Relaxed structures from a DFT study of Zr on Se's site in free-standing monolayer 2H-WSe2

They can include metastable forms and reference structures, such as a clean host or a free molecule. Learned potentials proposed many of the starting structures, and made any amorphous part.

A slab (Se71W36Zr, charge +2), relaxed in r2SCAN+rVV10:
108
Lattice="19.7951 0 0 -9.8975 17.143 0 0 0 19" pbc="T T F"
Se 0.015 1.894 7.587
Se 1.668 4.822 7.714
Se 8.197 16.143 7.713
Se 3.324 1.887 7.776
Se 13.197 1.911 7.843
Se 16.505 1.917 7.778
Se -1.661 4.75 7.77
Se 4.968 4.763 7.831
Se 14.845 4.76 7.847
Se -3.306 7.616 7.838
Se -0.006 7.642 7.819
Se 3.313 7.625 7.838
Se -1.659 10.484 7.846
Se 1.65 10.487 7.838
Se -6.607 13.323 7.848
Se 3.29 13.33 7.84
Se 6.599 13.318 7.84
Se 9.902 13.312 7.823
Se -8.21 16.171 7.765
Se -4.935 16.184 7.834
Se 4.925 16.184 7.822
Se 6.599 1.918 7.854
Se 9.901 1.911 7.868
Se 8.257 4.762 7.865
Se 11.551 4.762 7.865
Se 6.608 7.619 7.856
Se 9.904 7.612 7.867
Se 13.197 7.613 7.862
Se -4.952 10.468 7.862
Se 4.953 10.473 7.852
Se 8.25 10.464 7.854
Se 11.55 10.465 7.861
Se -3.306 13.335 7.858
Se -0.006 13.338 7.854
Se -1.655 16.198 7.861
Se 1.639 16.197 7.851
W 19.743 0.039 9.305
W 1.571 2.885 9.316
W 16.537 0.002 9.429
W -1.507 2.787 9.368
W 0.016 5.673 9.425
W 3.291 0.001 9.461
W 6.579 0.011 9.52
W 9.895 0.004 9.528
W 13.199 0.009 9.506
W 14.878 2.842 9.493
W 4.923 2.872 9.492
W 8.244 2.859 9.532
W 11.563 2.858 9.531
W -3.271 5.695 9.489
W 3.285 5.683 9.477
W 6.597 5.715 9.522
W 9.903 5.711 9.536
W 13.206 5.709 9.527
W -1.657 8.567 9.5
W 1.652 8.575 9.494
W 4.952 8.566 9.518
W 8.253 8.567 9.529
W 11.552 8.566 9.533
W 14.852 8.557 9.526
W -3.304 11.429 9.523
W -0.003 11.425 9.513
W 3.298 11.429 9.513
W 6.604 11.427 9.517
W 9.896 11.427 9.518
W 13.193 11.428 9.526
W -4.967 14.296 9.516
W -1.656 14.289 9.523
W 1.652 14.29 9.516
W 4.947 14.283 9.497
W 8.272 14.311 9.475
W 11.519 14.295 9.483
Se 3.187 1.907 11.146
Se 16.632 1.888 11.099
Se -1.57 4.662 11.099
Se 1.588 4.685 11.113
Se 0.002 7.575 11.127
Se 4.988 16.209 11.134
Se -8.299 16.27 11.141
Se 8.291 16.282 11.113
Se 6.563 1.918 11.18
Se 9.903 1.906 11.196
Se 13.236 1.902 11.181
Se 14.884 4.742 11.166
Se 4.928 4.762 11.168
Se 8.243 4.763 11.198
Se 11.561 4.758 11.201
Se -3.277 7.589 11.176
Se 3.283 7.591 11.157
Se 6.594 7.618 11.192
Se 9.901 7.617 11.202
Se 13.207 7.61 11.198
Se -4.948 10.47 11.19
Se -1.648 10.465 11.179
Se 1.648 10.468 11.176
Se 4.947 10.477 11.181
Se 8.247 10.479 11.19
Se 11.545 10.479 11.193
Se -3.313 13.339 11.185
Se 0.001 13.331 11.182
Se 3.306 13.338 11.178
Se 9.889 13.347 11.164
Se -6.628 13.353 11.173
Se 6.618 13.36 11.157
Se -4.978 16.206 11.172
Se -1.663 16.198 11.188
Se 1.66 16.194 11.184
Zr 0.408 1.634 11.413

A slab (Se71W36Zr, charge +2, net moment 2 μB), relaxed in r2SCAN+rVV10:
108
Lattice="19.7951 0 0 -9.8975 17.143 0 0 0 19" pbc="T T F"
Se 0.003 1.904 7.589
Se 1.653 4.822 7.726
Se 8.198 16.158 7.726
Se 3.335 1.89 7.752
Se 6.6 1.916 7.85
Se 16.494 1.914 7.782
Se -1.658 4.76 7.782
Se 4.958 4.768 7.831
Se 14.841 4.766 7.849
Se -0.01 7.647 7.822
Se 3.309 7.628 7.837
Se 1.647 10.484 7.844
Se -6.607 13.327 7.849
Se 3.292 13.333 7.844
Se 6.596 13.321 7.837
Se 9.897 13.323 7.83
Se -8.216 16.168 7.752
Se -4.936 16.184 7.832
Se 4.921 16.186 7.822
Se 9.897 1.914 7.867
Se 13.199 1.916 7.85
Se 8.255 4.766 7.865
Se 11.548 4.763 7.869
Se -3.308 7.612 7.85
Se 6.604 7.62 7.858
Se 9.899 7.619 7.87
Se 13.197 7.618 7.869
Se -4.957 10.473 7.867
Se -1.658 10.485 7.852
Se 4.948 10.477 7.856
Se 8.25 10.472 7.858
Se 11.548 10.469 7.865
Se -3.306 13.331 7.857
Se -0.009 13.34 7.856
Se -1.65 16.199 7.857
Se 1.638 16.195 7.852
W -0.028 0.057 9.307
W 1.586 2.853 9.308
W 3.277 0.014 9.445
W 16.518 0.004 9.437
W -1.531 2.789 9.384
W 0.008 5.694 9.437
W 6.585 0.008 9.513
W 9.896 0.007 9.527
W 13.195 0.007 9.509
W 4.918 2.867 9.487
W 8.239 2.862 9.531
W 11.557 2.857 9.533
W 14.879 2.857 9.499
W -3.282 5.687 9.499
W 3.28 5.694 9.477
W 6.592 5.713 9.522
W 9.901 5.717 9.538
W 13.202 5.712 9.532
W -4.943 8.564 9.533
W -1.657 8.57 9.509
W 1.649 8.569 9.5
W 4.949 8.568 9.52
W 8.246 8.573 9.532
W 11.547 8.568 9.538
W -3.305 11.428 9.527
W -0.002 11.429 9.518
W 3.294 11.432 9.516
W 6.602 11.431 9.52
W 9.896 11.436 9.522
W 13.188 11.435 9.531
W -4.962 14.294 9.513
W -1.661 14.293 9.523
W 1.649 14.288 9.518
W 4.951 14.289 9.5
W 8.257 14.313 9.477
W 11.524 14.308 9.486
Se 3.179 1.907 11.13
Se 16.618 1.888 11.116
Se -1.574 4.666 11.115
Se 1.585 4.675 11.103
Se 0 7.584 11.142
Se 4.979 16.209 11.142
Se -8.309 16.294 11.129
Se 8.291 16.29 11.103
Se 6.558 1.914 11.176
Se 9.896 1.908 11.196
Se 13.234 1.905 11.181
Se 14.873 4.747 11.179
Se 4.919 4.759 11.164
Se 8.239 4.764 11.198
Se 11.555 4.758 11.203
Se -3.28 7.588 11.181
Se 3.283 7.592 11.164
Se 6.59 7.616 11.193
Se 9.894 7.622 11.206
Se 13.205 7.615 11.203
Se -4.952 10.477 11.196
Se -1.648 10.47 11.186
Se 1.647 10.466 11.179
Se 4.944 10.48 11.184
Se 8.247 10.486 11.193
Se 11.541 10.483 11.198
Se -3.314 13.341 11.188
Se -0.004 13.337 11.185
Se 3.307 13.342 11.18
Se -6.626 13.364 11.176
Se 6.615 13.362 11.164
Se 9.886 13.361 11.164
Se -4.988 16.214 11.156
Se -1.663 16.201 11.188
Se 1.656 16.193 11.186
Zr 0.298 1.731 11.411

A slab (Se71W36Zr), relaxed in r2SCAN+rVV10:
108
Lattice="19.7951 0 0 -9.8975 17.143 0 0 0 19" pbc="T T F"
Se 0 1.904 7.626
Se 3.34 1.88 7.773
Se 16.457 1.882 7.775
Se -1.65 4.806 7.775
Se 1.648 4.809 7.773
Se -8.208 16.167 7.775
Se 8.207 16.167 7.774
Se 6.603 1.91 7.878
Se 9.898 1.908 7.896
Se 13.192 1.91 7.877
Se 4.953 4.764 7.866
Se 8.25 4.763 7.897
Se 11.545 4.763 7.898
Se 14.842 4.764 7.867
Se -3.307 7.619 7.878
Se 3.307 7.62 7.877
Se 6.6 7.62 7.897
Se 9.898 7.619 7.904
Se 13.194 7.619 7.898
Se -0.001 7.651 7.851
Se -4.952 10.474 7.897
Se -1.654 10.483 7.886
Se 1.653 10.483 7.885
Se 4.952 10.474 7.896
Se 8.248 10.473 7.898
Se 11.547 10.473 7.898
Se -6.602 13.326 7.878
Se -3.295 13.326 7.886
Se -0.001 13.333 7.891
Se 3.294 13.326 7.885
Se 6.601 13.326 7.877
Se 9.898 13.328 7.866
Se -4.921 16.173 7.851
Se -1.642 16.19 7.885
Se 1.641 16.19 7.885
Se 4.92 16.174 7.85
W 0 0.064 9.355
W -1.591 2.824 9.357
W 1.596 2.825 9.352
W 3.293 0.003 9.46
W 6.595 0.001 9.537
W 13.2 0.001 9.536
W 16.501 0.003 9.46
W 4.916 2.853 9.512
W 14.878 2.853 9.512
W -3.28 5.687 9.513
W -0.001 5.707 9.46
W 3.28 5.688 9.511
W -1.65 8.567 9.537
W 1.649 8.567 9.536
W -8.261 14.315 9.512
W -4.952 14.287 9.537
W 4.951 14.288 9.536
W 8.261 14.315 9.511
W 9.897 0 9.556
W 8.241 2.856 9.558
W 11.554 2.856 9.558
W 6.59 5.709 9.554
W 9.897 5.713 9.567
W 13.204 5.709 9.555
W -4.945 8.565 9.559
W 4.944 8.565 9.558
W 8.247 8.571 9.567
W 11.548 8.571 9.567
W -6.601 11.434 9.559
W -3.3 11.427 9.557
W -0.001 11.426 9.553
W 3.3 11.428 9.556
W 6.601 11.434 9.558
W 9.897 11.437 9.555
W -1.652 14.286 9.553
W 1.651 14.286 9.553
Se 3.178 1.892 11.133
Se 16.618 1.892 11.132
Se -1.578 4.661 11.134
Se 1.578 4.662 11.131
Se -8.298 16.302 11.134
Se 8.298 16.302 11.131
Se 6.558 1.906 11.199
Se 9.897 1.904 11.222
Se 13.237 1.906 11.199
Se 4.917 4.743 11.191
Se 14.878 4.743 11.192
Se 8.237 4.757 11.225
Se 11.557 4.757 11.225
Se -3.281 7.582 11.2
Se 0 7.582 11.174
Se 3.28 7.582 11.199
Se 6.589 7.612 11.225
Se 9.897 7.618 11.232
Se 13.205 7.612 11.225
Se -4.949 10.476 11.222
Se -1.649 10.464 11.215
Se 1.649 10.464 11.214
Se 4.949 10.476 11.222
Se 8.249 10.487 11.225
Se 11.545 10.487 11.225
Se -3.309 13.339 11.215
Se 0 13.333 11.217
Se 3.308 13.339 11.214
Se -6.621 13.367 11.2
Se 6.62 13.367 11.198
Se 9.897 13.37 11.192
Se -4.981 16.208 11.174
Se -1.66 16.195 11.215
Se 1.66 16.195 11.214
Se 4.98 16.208 11.173
Zr 0.011 1.905 11.374

A slab (Se71W36Zr, charge +1, net moment 1 μB), relaxed in r2SCAN+rVV10:
108
Lattice="19.7951 0 0 -9.8975 17.143 0 0 0 19" pbc="T T F"
Se 0.01 1.899 7.603
Se 1.655 4.827 7.729
Se 8.195 16.152 7.729
Se 3.339 1.881 7.76
Se 16.497 1.91 7.783
Se -1.654 4.757 7.784
Se 4.964 4.764 7.836
Se -0.007 7.646 7.826
Se 3.31 7.625 7.845
Se 6.598 13.32 7.845
Se 9.903 13.319 7.837
Se -8.21 16.168 7.762
Se -4.932 16.18 7.842
Se 4.921 16.182 7.825
Se 6.602 1.915 7.86
Se 9.901 1.91 7.875
Se 13.2 1.913 7.856
Se 8.257 4.762 7.873
Se 11.552 4.762 7.877
Se 14.847 4.761 7.857
Se -3.305 7.611 7.857
Se 6.607 7.62 7.865
Se 9.905 7.615 7.878
Se 13.199 7.614 7.878
Se -4.952 10.47 7.876
Se -1.659 10.482 7.862
Se 1.648 10.485 7.852
Se 4.951 10.474 7.861
Se 8.252 10.468 7.866
Se 11.551 10.468 7.874
Se -6.606 13.325 7.861
Se -3.304 13.331 7.869
Se -0.007 13.337 7.865
Se 3.29 13.329 7.852
Se -1.65 16.195 7.868
Se 1.639 16.194 7.861
W 19.764 0.041 9.314
W 1.601 2.862 9.312
W 16.518 -0.001 9.438
W -1.533 2.787 9.384
W 0.011 5.695 9.439
W 3.286 0.008 9.455
W 6.586 0.007 9.524
W 9.895 0.003 9.536
W 13.2 0.005 9.514
W 14.882 2.848 9.503
W 4.918 2.867 9.493
W 8.245 2.859 9.538
W 11.56 2.856 9.539
W -3.274 5.687 9.503
W 3.287 5.688 9.48
W 6.596 5.712 9.527
W 9.902 5.712 9.545
W 13.208 5.707 9.539
W -4.942 8.56 9.54
W -1.652 8.565 9.515
W 1.649 8.569 9.504
W 4.949 8.567 9.525
W 8.251 8.569 9.538
W 11.551 8.568 9.545
W -3.304 11.428 9.536
W -0.002 11.427 9.526
W 3.299 11.428 9.522
W 6.602 11.43 9.525
W 9.897 11.431 9.528
W 13.193 11.43 9.539
W -4.962 14.292 9.524
W -1.656 14.289 9.533
W 1.65 14.288 9.525
W 4.95 14.286 9.504
W 8.263 14.309 9.481
W 11.523 14.308 9.494
Se 3.188 1.905 11.14
Se 16.624 1.883 11.116
Se -1.567 4.66 11.116
Se 1.589 4.678 11.106
Se 0.004 7.581 11.147
Se 4.983 16.205 11.146
Se -8.305 16.289 11.141
Se 8.289 16.284 11.106
Se 6.561 1.916 11.181
Se 9.901 1.906 11.202
Se 13.237 1.902 11.185
Se 14.882 4.74 11.181
Se 4.924 4.758 11.169
Se 8.241 4.761 11.203
Se 11.559 4.756 11.208
Se -3.277 7.584 11.186
Se 3.284 7.588 11.165
Se 6.592 7.616 11.196
Se 9.898 7.618 11.21
Se 13.207 7.61 11.208
Se -4.949 10.472 11.203
Se -1.647 10.465 11.191
Se 1.65 10.465 11.184
Se 4.948 10.476 11.189
Se 8.247 10.482 11.197
Se 11.543 10.482 11.204
Se -3.312 13.34 11.196
Se 0 13.333 11.192
Se 3.308 13.338 11.184
Se -6.627 13.36 11.182
Se 6.617 13.361 11.165
Se 9.887 13.357 11.169
Se -4.983 16.21 11.167
Se -1.662 16.198 11.196
Se 1.66 16.194 11.19
Zr 0.339 1.715 11.397

A slab (Se71W36Zr, charge +1, net moment 1 μB), relaxed in HSE06:
108
Lattice="19.7233 0 0 -9.8616 17.0809 0 0 0 19" pbc="T T F"
Se 0.008 1.893 7.607
Se 3.328 1.876 7.75
Se 1.648 4.811 7.722
Se 8.165 16.095 7.723
Se 6.577 1.909 7.848
Se 13.153 1.907 7.845
Se 16.438 1.905 7.776
Se -1.649 4.739 7.777
Se 4.944 4.749 7.825
Se 14.794 4.744 7.846
Se -3.293 7.583 7.846
Se -0.007 7.619 7.816
Se 3.297 7.598 7.835
Se -1.653 10.444 7.849
Se 1.642 10.447 7.841
Se 4.933 10.437 7.849
Se -6.584 13.278 7.849
Se 3.279 13.282 7.84
Se 6.574 13.273 7.835
Se 9.865 13.272 7.827
Se -8.181 16.109 7.752
Se -4.916 16.122 7.829
Se 1.633 16.136 7.849
Se 4.903 16.124 7.815
Se 9.865 1.904 7.861
Se 8.226 4.746 7.859
Se 11.51 4.745 7.864
Se 6.582 7.593 7.853
Se 9.868 7.588 7.864
Se 13.151 7.587 7.864
Se -4.935 10.432 7.863
Se 8.221 10.432 7.854
Se 11.508 10.431 7.86
Se -3.293 13.283 7.855
Se -0.007 13.289 7.852
Se -1.645 16.137 7.854
W 19.695 0.036 9.307
W 1.602 2.853 9.304
W 3.273 0.008 9.442
W 16.456 -0.001 9.428
W -1.535 2.782 9.377
W 0.011 5.677 9.429
W 6.561 0.007 9.507
W 9.859 0.004 9.518
W 13.152 0.005 9.499
W 8.215 2.85 9.521
W 11.517 2.846 9.522
W 14.826 2.84 9.491
W 4.9 2.859 9.479
W -3.264 5.667 9.491
W 3.276 5.669 9.469
W 6.572 5.693 9.511
W 9.866 5.692 9.527
W 13.159 5.688 9.523
W -4.925 8.53 9.523
W -1.646 8.535 9.5
W 1.642 8.539 9.49
W 4.931 8.537 9.51
W 8.221 8.539 9.521
W 11.508 8.538 9.528
W -3.292 11.387 9.519
W -0.003 11.387 9.509
W 3.286 11.388 9.507
W 6.577 11.389 9.51
W 9.861 11.39 9.513
W 13.144 11.389 9.522
W -4.944 14.242 9.508
W -1.651 14.238 9.516
W 1.643 14.236 9.509
W 4.931 14.236 9.49
W 8.233 14.256 9.47
W 11.48 14.256 9.481
Se 3.183 1.896 11.126
Se 16.556 1.876 11.101
Se -1.565 4.65 11.102
Se 1.584 4.664 11.092
Se 0.003 7.557 11.131
Se 3.272 7.563 11.148
Se 6.591 13.312 11.149
Se 4.961 16.146 11.13
Se -8.27 16.226 11.128
Se -4.964 16.151 11.148
Se 8.257 16.224 11.092
Se 6.539 1.909 11.161
Se 9.864 1.899 11.182
Se 13.186 1.896 11.167
Se 4.908 4.743 11.152
Se 8.211 4.745 11.183
Se 11.516 4.74 11.187
Se 14.825 4.726 11.165
Se -3.267 7.56 11.168
Se 6.568 7.589 11.177
Se 9.862 7.591 11.189
Se 13.158 7.584 11.188
Se -4.931 10.435 11.183
Se -1.642 10.429 11.171
Se 1.643 10.429 11.165
Se 4.929 10.439 11.171
Se 8.217 10.444 11.178
Se 11.501 10.444 11.184
Se -6.602 13.311 11.163
Se -3.3 13.292 11.176
Se -0.001 13.286 11.172
Se 3.295 13.29 11.165
Se 9.851 13.307 11.153
Se -1.656 16.139 11.175
Se 1.652 16.135 11.17
Zr 0.364 1.695 11.393

A slab (Se71W36Zr), relaxed in HSE06:
108
Lattice="19.7233 0 0 -9.8616 17.0809 0 0 0 19" pbc="T T F"
Se 0 1.898 7.632
Se 3.33 1.873 7.774
Se 16.395 1.875 7.775
Se -1.644 4.792 7.775
Se 1.644 4.794 7.774
Se -8.176 16.107 7.775
Se 8.177 16.107 7.774
Se 6.579 1.904 7.879
Se 9.862 1.902 7.897
Se 13.144 1.904 7.878
Se 4.937 4.747 7.867
Se 8.22 4.746 7.898
Se 11.503 4.746 7.899
Se 14.787 4.748 7.868
Se -3.295 7.592 7.879
Se 0 7.625 7.851
Se 3.295 7.592 7.878
Se 6.577 7.592 7.898
Se 9.862 7.591 7.905
Se 13.147 7.592 7.899
Se -4.934 10.436 7.897
Se -1.647 10.446 7.886
Se 1.647 10.445 7.886
Se 4.934 10.436 7.897
Se 8.219 10.435 7.898
Se 11.505 10.435 7.899
Se -6.578 13.278 7.879
Se -3.283 13.278 7.886
Se 0 13.285 7.891
Se 3.283 13.278 7.886
Se 6.578 13.277 7.878
Se 9.862 13.278 7.868
Se -4.902 16.115 7.852
Se -1.636 16.131 7.886
Se 1.635 16.131 7.886
Se 4.902 16.115 7.851
W 1.595 2.818 9.35
W 0 0.058 9.352
W -1.591 2.817 9.353
W 3.282 0.002 9.457
W 6.571 0.001 9.534
W 13.152 0.001 9.533
W 16.441 0.002 9.457
W 4.899 2.844 9.51
W 14.824 2.844 9.51
W -3.269 5.667 9.511
W 0 5.688 9.457
W 3.27 5.668 9.51
W -1.643 8.537 9.534
W 1.643 8.537 9.533
W -4.934 14.236 9.534
W 4.934 14.236 9.533
W -8.232 14.262 9.511
W 8.232 14.262 9.51
W 9.862 0.001 9.553
W 8.212 2.846 9.556
W 11.512 2.846 9.556
W 6.567 5.689 9.552
W 9.862 5.693 9.564
W 13.156 5.689 9.552
W -4.927 8.535 9.556
W 4.927 8.535 9.555
W 8.217 8.541 9.564
W 11.506 8.541 9.565
W -6.577 11.393 9.556
W -3.288 11.387 9.554
W 0 11.385 9.55
W 3.288 11.387 9.553
W 6.577 11.393 9.555
W 9.862 11.396 9.552
W -1.645 14.235 9.55
W 1.645 14.235 9.55
Se 3.168 1.884 11.126
Se 16.556 1.884 11.125
Se -1.572 4.648 11.127
Se 1.573 4.648 11.125
Se -8.266 16.242 11.127
Se 8.266 16.241 11.125
Se 6.535 1.9 11.193
Se 9.862 1.898 11.216
Se 13.189 1.899 11.193
Se 4.9 4.727 11.186
Se 8.208 4.741 11.219
Se 11.515 4.74 11.219
Se 14.823 4.727 11.187
Se -3.269 7.556 11.193
Se 0 7.555 11.167
Se 3.269 7.556 11.192
Se 6.566 7.585 11.219
Se 9.862 7.591 11.226
Se 13.157 7.585 11.219
Se -4.931 10.438 11.216
Se -1.643 10.427 11.208
Se 1.643 10.427 11.208
Se 4.931 10.438 11.215
Se 8.219 10.449 11.219
Se 11.504 10.449 11.219
Se -6.596 13.318 11.193
Se -3.296 13.291 11.208
Se 0 13.285 11.211
Se 3.297 13.291 11.208
Se 6.596 13.318 11.192
Se 9.861 13.32 11.187
Se -4.962 16.15 11.168
Se -1.654 16.137 11.208
Se 1.654 16.137 11.208
Se 4.962 16.15 11.167
Zr 0.009 1.898 11.368

A slab (Se71W36Zr, charge -1, net moment 1 μB), relaxed in r2SCAN+rVV10:
108
Lattice="19.7951 0 0 -9.8975 17.143 0 0 0 19" pbc="T T F"
Se 0.011 1.91 7.621
Se 3.344 1.881 7.781
Se 16.465 1.879 7.789
Se -1.651 4.806 7.778
Se 1.653 4.811 7.781
Se -8.21 16.165 7.779
Se 4.91 16.167 7.845
Se 8.212 16.174 7.79
Se 6.606 1.91 7.887
Se 9.9 1.905 7.909
Se 13.196 1.91 7.888
Se 4.955 4.764 7.873
Se 8.252 4.763 7.91
Se 11.545 4.761 7.906
Se 14.841 4.767 7.876
Se -3.307 7.621 7.888
Se 3.309 7.622 7.887
Se 6.603 7.62 7.91
Se 9.899 7.618 7.916
Se 13.197 7.62 7.909
Se 0.001 7.65 7.86
Se -4.952 10.473 7.902
Se -1.651 10.484 7.897
Se 1.653 10.482 7.891
Se 4.952 10.476 7.909
Se 8.247 10.473 7.906
Se 11.549 10.473 7.909
Se -6.599 13.323 7.888
Se -3.292 13.326 7.897
Se 0.001 13.333 7.9
Se 3.296 13.326 7.895
Se 6.603 13.328 7.888
Se 9.9 13.324 7.876
Se -4.92 16.174 7.86
Se -1.642 16.188 7.891
Se 1.642 16.189 7.895
W 0.013 0.084 9.362
W -1.57 2.825 9.36
W 1.593 2.824 9.357
W 3.287 -0.002 9.465
W 6.601 0 9.544
W 4.92 2.855 9.518
W 14.883 2.856 9.518
W -3.276 5.688 9.517
W -0.006 5.702 9.464
W 3.284 5.689 9.518
W -1.65 8.567 9.544
W 1.652 8.572 9.544
W -8.258 14.317 9.517
W -4.952 14.286 9.544
W 4.951 14.293 9.543
W 8.266 14.316 9.518
W 3.308 17.139 9.543
W 6.576 17.128 9.467
W 8.241 2.856 9.567
W 11.559 2.857 9.567
W 6.587 5.706 9.563
W 9.903 5.713 9.576
W 13.199 5.708 9.563
W -4.943 8.571 9.567
W 4.946 8.564 9.567
W 8.251 8.574 9.576
W 11.548 8.571 9.577
W -6.594 11.432 9.567
W -3.306 11.423 9.565
W 0.007 11.427 9.561
W 3.292 11.426 9.565
W 6.605 11.437 9.567
W 9.894 11.431 9.563
W -1.646 14.291 9.561
W 1.652 14.286 9.561
W -0.005 17.136 9.564
Se 3.18 1.892 11.134
Se 16.627 1.887 11.127
Se -1.576 4.655 11.136
Se 1.58 4.663 11.135
Se -8.302 16.305 11.136
Se 8.3 16.311 11.127
Se 6.559 1.905 11.204
Se 9.9 1.902 11.226
Se 13.244 1.905 11.203
Se 4.917 4.742 11.199
Se 14.88 4.744 11.196
Se 8.239 4.757 11.231
Se 11.559 4.755 11.234
Se -3.279 7.582 11.204
Se 0.001 7.579 11.176
Se 3.281 7.583 11.204
Se 6.591 7.612 11.231
Se 9.898 7.618 11.24
Se 13.208 7.612 11.231
Se -4.948 10.475 11.233
Se -1.646 10.465 11.219
Se 1.649 10.463 11.225
Se 4.948 10.477 11.226
Se 8.249 10.487 11.234
Se 11.548 10.487 11.231
Se -3.307 13.34 11.218
Se 0.001 13.333 11.224
Se 3.31 13.339 11.22
Se -6.619 13.367 11.204
Se 6.623 13.372 11.203
Se 9.9 13.369 11.196
Se -4.982 16.21 11.176
Se -1.661 16.194 11.225
Se 1.662 16.195 11.22
Se 4.972 16.202 11.19
Zr 0.022 1.919 11.379

A slab (Se71W36Zr, charge -2), relaxed in r2SCAN+rVV10:
108
Lattice="19.7951 0 0 -9.8975 17.143 0 0 0 19" pbc="T T F"
Se 0.041 1.928 7.62
Se 16.498 1.846 7.842
Se 3.357 1.884 7.789
Se -1.659 4.821 7.767
Se 1.661 4.822 7.788
Se 4.856 16.137 7.768
Se -8.202 16.153 7.769
Se 8.2 16.221 7.843
Se 6.611 1.907 7.903
Se 9.903 1.899 7.927
Se 13.208 1.897 7.907
Se 11.55 4.75 7.928
Se 4.957 4.767 7.886
Se 8.255 4.763 7.93
Se 14.841 4.753 7.888
Se -3.312 7.619 7.904
Se -0.003 7.649 7.875
Se 3.308 7.629 7.903
Se 6.603 7.625 7.93
Se 9.899 7.62 7.934
Se 13.194 7.619 7.924
Se -4.958 10.471 7.917
Se -1.656 10.484 7.915
Se 1.646 10.482 7.904
Se 4.947 10.484 7.927
Se 8.239 10.485 7.929
Se 11.546 10.474 7.925
Se -6.605 13.322 7.904
Se -3.296 13.323 7.915
Se -0.005 13.33 7.915
Se 3.291 13.329 7.918
Se 6.598 13.346 7.908
Se 9.887 13.333 7.89
Se -4.924 16.173 7.876
Se -1.647 16.185 7.904
Se 1.642 16.185 7.917
W 0.07 0.112 9.37
W 1.608 2.833 9.361
W -1.518 2.862 9.368
W 14.893 2.849 9.534
W 4.927 2.86 9.532
W -3.277 5.681 9.528
W -0.021 5.694 9.472
W 3.29 5.694 9.532
W -8.266 14.321 9.53
W 8.264 14.331 9.536
W 6.418 17.037 9.496
W -6.626 17.135 9.473
W 11.563 2.839 9.586
W 8.243 2.852 9.585
W 6.584 5.706 9.58
W 9.906 5.713 9.595
W 13.203 5.706 9.58
W -4.947 8.571 9.584
W -1.655 8.566 9.559
W 1.646 8.575 9.56
W 4.942 8.57 9.585
W 8.252 8.579 9.595
W 11.545 8.57 9.595
W -6.598 11.43 9.585
W -3.315 11.419 9.582
W 0.004 11.427 9.579
W 3.28 11.422 9.583
W 9.894 11.438 9.581
W 6.591 11.452 9.587
W -4.957 14.284 9.559
W -1.649 14.29 9.579
W 1.638 14.279 9.58
W 4.934 14.345 9.561
W -3.298 17.138 9.56
W -0.015 17.13 9.583
W 3.343 17.101 9.56
Se 3.186 1.892 11.148
Se 16.66 1.853 11.106
Se 1.582 4.669 11.148
Se 8.286 16.358 11.108
Se 6.56 1.902 11.22
Se 9.901 1.895 11.246
Se 13.256 1.892 11.221
Se -1.578 4.657 11.165
Se 4.916 4.743 11.217
Se 11.565 4.744 11.249
Se 14.884 4.731 11.214
Se 8.241 4.756 11.247
Se -3.282 7.575 11.218
Se -0.004 7.572 11.186
Se 3.277 7.587 11.22
Se 6.59 7.615 11.247
Se -1.652 10.462 11.235
Se 1.641 10.46 11.247
Se 4.942 10.484 11.246
Se 8.242 10.5 11.25
Se -3.312 13.338 11.235
Se -0.006 13.33 11.246
Se 3.306 13.342 11.234
Se -6.627 13.37 11.219
Se 6.617 13.39 11.222
Se 9.89 13.381 11.215
Se -4.991 16.211 11.187
Se -1.668 16.191 11.247
Se 1.661 16.192 11.234
Se -8.302 16.304 11.165
Se 9.898 7.619 11.259
Se 13.207 7.611 11.251
Se -4.954 10.473 11.254
Se 11.546 10.488 11.252
Se 4.916 16.172 11.307
Zr 0.057 1.941 11.38
